Relaxed structures from a DFT study of one impact of a neutral 25 eV Ar atom on fluorinated monoclinic HfO2(-111), with 18.3 F per nm², after adding 3.1 HF per nm²; incident along the normal, on a line that passes 1.60 Å from F 2.5 Å below the top and 0.76 Å from F 3.6 Å below the top

They can include metastable forms, forms that only their symmetry keeps from distorting, and reference structures, such as a clean host or a free molecule. Many lattices were held, and may come from another functional. Learned potentials proposed many of the starting structures, and made any amorphous part.

A slab (52 F, 4 H, 36 Hf and 48 O atoms), relaxed in r2SCAN with the first 45 atoms held:
140
Lattice="11.8704 0 0 -4.9449 11.0328 0 0 0 27.9" pbc="T T F"
F 9.338 1.95 2.002
F 3.736 5.632 2
F -1.868 9.308 2
F 6.496 1.331 2.55
F 0.893 5.012 2.549
F 7.156 8.689 2.55
F 2.478 2.904 2.79
F 8.741 6.584 2.793
F 3.136 10.257 2.793
F -0.059 2.375 2.91
F 6.208 6.051 2.912
F 0.603 9.726 2.913
F 7.902 3.656 3.112
F 2.297 7.333 3.113
F -3.308 11.009 3.113
F 10.588 0.273 3.436
F 4.982 3.952 3.436
F -0.624 7.63 3.437
O 4.238 0.622 3.831
Hf 9.644 2.478 3.787
O -1.368 4.301 3.831
Hf 4.039 6.155 3.787
O 4.898 7.978 3.832
Hf -1.566 9.832 3.787
Hf 6.326 0.195 4.047
Hf 0.721 3.875 4.045
Hf 6.986 7.552 4.046
Hf 3.796 2.488 4.232
Hf -1.809 6.166 4.234
Hf 4.457 9.844 4.234
F 8.348 0.873 4.5
F 2.743 4.551 4.499
F -2.862 8.229 4.502
Hf 0.484 0.349 4.714
Hf 6.749 4.027 4.713
Hf 1.143 7.705 4.713
F 1.806 2.053 4.871
O 5.873 2.157 4.941
F 8.072 5.729 4.873
O 0.267 5.835 4.941
F 2.467 9.407 4.875
O 6.533 9.512 4.942
O -0.677 2.062 5.205
O 5.588 5.74 5.205
O -0.017 9.419 5.206
O 8.495 3.225 5.45
O 2.905 6.909 5.451
O -2.706 10.579 5.455
O 3.805 2.87 6.192
O -1.809 6.571 6.185
O 4.456 10.22 6.203
O 6.614 0.183 6.541
O 0.988 3.86 6.501
O 7.253 7.533 6.526
O 0.204 0.254 6.795
O 6.478 3.932 6.801
O 0.88 7.614 6.804
Hf -0.113 5.627 7.048
Hf 5.514 1.946 7.075
Hf 6.176 9.309 7.083
O 4.216 0.402 7.305
Hf -0.32 2.289 7.327
O -1.404 4.081 7.265
Hf 5.965 5.953 7.342
O 4.883 7.752 7.37
Hf 0.363 9.646 7.356
O 9.595 1.691 7.537
Hf 8.52 3.494 7.505
O 4.001 5.349 7.519
Hf 2.934 7.144 7.48
Hf -2.683 10.834 7.504
O -1.57 9.029 7.576
Hf 8.352 0.127 7.803
Hf 2.734 3.782 7.759
Hf -2.867 7.478 7.793
O 1.729 1.83 8.017
O 8.029 5.517 8.045
O 2.45 9.159 8.065
O 1.615 5.61 8.287
O -3.959 9.307 8.305
O 7.213 1.975 8.357
O 4.465 2.865 8.609
O -1.186 6.468 8.599
O 5.157 10.272 8.61
O -0.358 2.542 9.406
O 5.944 6.04 9.42
H -0.808 6.77 9.444
O 0.401 9.977 9.415
O 2.589 0.004 9.623
H 4.677 2.796 9.556
O 8.835 3.633 9.633
H 5.364 10.255 9.559
O 3.276 7.197 9.656
O 7.884 0.005 9.848
O 2.232 3.682 9.794
O -3.284 7.332 9.875
F 0.825 7.475 9.962
Hf 1.489 1.791 10.129
Hf 2.205 9.097 10.136
Hf 7.806 5.475 10.17
F 6.241 8.52 10.202
Hf 1.939 5.635 10.433
F 5.551 1.441 10.53
F -0.066 5.089 10.548
F 0.298 0.06 10.559
Hf 7.647 1.92 10.561
Hf -3.554 9.257 10.603
F 6.721 3.775 10.969
Hf 4.961 7.115 10.954
Hf -0.711 10.815 10.97
Hf -1.346 3.396 11.054
O 3.908 5.32 11.166
F 4.022 9.005 11.158
O -1.758 9.271 11.397
F 3.016 1.527 11.502
O 9.364 1.957 11.514
F 9.298 5.083 11.575
F 0.412 2.422 11.759
F 6.707 6.328 11.775
F 1.245 9.872 11.792
H 4.043 4.67 11.876
F 2.094 7.318 11.925
F 1.652 4.713 12.24
F 7.553 9.017 12.328
F 7.057 1.265 12.449
F 4.692 0.245 12.926
F 4.383 7.191 12.988
F -0.787 4.04 13.116
F 3.157 9.435 13.554
Hf 1.62 10.913 13.935
F 0.691 6.551 13.972
Hf 2.538 7.529 14.036
Hf 0.887 4.449 14.206
F 1.767 2.793 14.351
F 2.754 5.453 14.38
F 1.041 8.942 14.37
F 8.043 0.701 14.774
F 5.487 0.376 15.387
F 3.186 7.725 15.778
F 0.173 4.62 15.938

A slab after an impact (52 F, 4 H, 36 Hf and 48 O atoms), relaxed in r2SCAN with the first 45 atoms held:
140
Lattice="11.8704 0 0 -4.9449 11.0328 0 0 0 27.9" pbc="T T F"
F 9.338 1.95 2.002
F 3.736 5.632 2
F -1.868 9.308 2
F 6.496 1.331 2.55
F 0.893 5.012 2.549
F 7.156 8.689 2.55
F 2.478 2.904 2.79
F 8.741 6.584 2.793
F 3.136 10.257 2.793
F -0.059 2.375 2.91
F 6.208 6.051 2.912
F 0.603 9.726 2.913
F 7.902 3.656 3.112
F 2.297 7.333 3.113
F -3.308 11.009 3.113
F 10.588 0.273 3.436
F 4.982 3.952 3.436
F -0.624 7.63 3.437
O 4.238 0.622 3.831
Hf 9.644 2.478 3.787
O -1.368 4.301 3.831
Hf 4.039 6.155 3.787
O 4.898 7.978 3.832
Hf -1.566 9.832 3.787
Hf 6.326 0.195 4.047
Hf 0.721 3.875 4.045
Hf 6.986 7.552 4.046
Hf 3.796 2.488 4.232
Hf -1.809 6.166 4.234
Hf 4.457 9.844 4.234
F 8.348 0.873 4.5
F 2.743 4.551 4.499
F -2.862 8.229 4.502
Hf 0.484 0.349 4.714
Hf 6.749 4.027 4.713
Hf 1.143 7.705 4.713
F 1.806 2.053 4.871
O 5.873 2.157 4.941
F 8.072 5.729 4.873
O 0.267 5.835 4.941
F 2.467 9.407 4.875
O 6.533 9.512 4.942
O -0.677 2.062 5.205
O 5.588 5.74 5.205
O -0.017 9.419 5.206
O 8.492 3.215 5.454
O 2.891 6.893 5.451
O -2.706 10.58 5.45
O 3.809 2.884 6.195
O -1.806 6.567 6.187
O 4.467 10.243 6.189
O 6.619 0.185 6.545
O 1.006 3.86 6.52
O 7.269 7.539 6.512
O 0.208 0.249 6.801
O 6.482 3.947 6.804
O 0.875 7.613 6.806
Hf 5.516 1.959 7.075
Hf -0.1 5.622 7.051
Hf 6.177 9.301 7.055
O -1.401 4.078 7.224
O 4.863 7.753 7.223
O 4.218 0.406 7.283
Hf 5.96 5.975 7.323
Hf -0.292 2.297 7.359
Hf 0.364 9.645 7.352
Hf 8.536 3.501 7.505
Hf 2.934 7.147 7.481
Hf -2.681 10.854 7.487
O 9.639 1.666 7.591
O 4.024 5.356 7.573
O -1.576 9.033 7.572
Hf 8.362 0.115 7.784
Hf 2.736 3.778 7.807
Hf -2.856 7.472 7.793
O 2.451 9.16 8.048
O 1.747 1.83 8.058
O 8 5.525 8.052
O 7.25 1.986 8.323
O 1.629 5.622 8.298
O -3.962 9.276 8.311
O 4.484 2.876 8.616
O -1.185 6.451 8.61
O 5.069 10.039 8.649
O -0.319 2.699 9.403
O 6.003 6.377 9.411
H -0.777 6.79 9.431
O 0.413 9.941 9.41
H 5.508 10.495 9.395
H 4.641 2.704 9.562
O 8.863 3.69 9.623
O -2.303 10.987 9.58
O 3.312 7.237 9.669
O 7.908 0.024 9.828
F 0.135 0.162 9.77
O 2.224 3.703 9.83
O -3.29 7.389 9.881
F 0.868 7.482 9.973
Hf 2.247 9.113 10.123
Hf 1.465 1.737 10.212
Hf 7.816 5.544 10.17
F 5.625 1.353 10.39
Hf 7.672 1.948 10.516
Hf 1.976 5.648 10.453
Hf -3.497 9.438 10.478
F -0.036 5.173 10.59
F 6.654 3.786 10.767
Hf -1.336 3.477 11.031
Hf 4.989 7.183 11.008
Hf -0.681 10.794 10.955
F 3.282 1.686 11.201
O 3.972 5.394 11.183
F 6.548 8.682 11.154
F 4.076 9.047 11.154
O -1.763 9.222 11.351
O 9.385 2.013 11.485
F 9.29 5.151 11.57
F 1.317 0.035 11.762
F 0.394 2.489 11.765
F 6.652 6.174 11.81
F 1.276 9.908 11.777
H 4.15 4.722 11.863
F 2.146 7.362 11.971
F 1.721 4.8 12.308
F 7.024 1.348 12.41
F 4.674 0.246 12.913
F -0.752 4.152 13.108
F 4.414 7.233 13.096
F 3.177 9.479 13.554
Hf 1.645 10.97 13.912
F 0.716 6.621 14.124
Hf 2.564 7.58 14.105
Hf 0.897 4.506 14.25
F 1.769 2.842 14.355
F 1.06 9.015 14.374
F 2.756 5.509 14.543
F 8.075 0.742 14.757
F 5.529 0.429 15.378
F 0.094 4.586 15.949
F 3.164 7.855 15.859
